crystal & symmetry & theory & formation energy [eV atom⁻¹] \\
\hline
K8Ag8Bi7AlCl40 & P-1 & HSEsol & -1.25 \\
Na$_2$BaSi$_4$ & No. 46 & DFT-r2SCAN & -0.24 \\